DFT results

Q: What does DFT-PBE give for a two-dimensional crystal of S1 Se5 Ti1 W2?
A: The enthalpy of mixing from the two-dimensional end members Ti3SSe5 and W3SSe5 of the same structure type is 24.92 meV per atom.